La3Co2Ge7 (space group Cmmm) / DFT-r2SCAN / bulk modulus 90 GPa